Simulation summary

When monoclinic Ba2Se2S (space group Cc) is calculated with r2SCAN+rVV10, the net moment is 0.00 μB per atom.